First-principles data

formula & symmetry & system & method & E$_{CBM}$ − E$_{CBM}$(InP) at the HSE06 level [eV] & HSE06 valence band offset (hole barrier) from InP [eV] & minimum band offset relative to InP (HSE06) [eV] \\
\hline
CaTa2O6 & Pbcn & (100) surface, against: InP & band alignment (HSE06, as a correction to r2SCAN) & 5.44 & -0.77 & -0.77 \\